1. tetragonal Rh$_2$Pd(1 0 0) surface (No. 139), 5.4 Å film: HSE06 electronic density of states near the Fermi level (within about 0.2 eV) 1.225 states/eV per atom